Simulation summary

r²SCAN+rVV10 gives PbGa2S4 in I4 (remark: without LO-TO splitting) a highest zone-center phonon frequency of 401 cm-1.

PBE predicts that Al2Pt5B in No. 65 has a density of 15.29 g/cm³, an energy above competing phases of 115 meV/atom, a cohesive energy of 5.67 eV/atom and a states at Fermi level of 0.29 per eV per atom.

DD-r²SCANH with spin-orbit coupling predicts that GaBiO3 in No. 6 has an excess of the least direct gap over the band gap by DD-r2SCANH of 0.68 eV.

r2SCAN predicts that Al2BaSi2 in No. 62 has a net magnetic moment of 0.00 μB/atom.

HSE06 gives beryllium phosphorus nitride in No. 148 a calculated least direct gap of 5.76 eV.

r²SCAN+rVV10 gives CsSi4(SeH)3Se7 in P1 a density of 3.38 g/cm³, an energy above competing phases of 12 meV/atom and a cohesive energy of 3.50 eV/atom.

r2SCAN gives SrIrB in P-6m2 a volume of 18.3 Å³/atom.

PBEsol gives ZrRbCl5 in No. 12 (compare: mixture) a volume in PBEsol of 28.62 Å³ per atom and a formation energy in PBEsol of -1.928 eV per atom.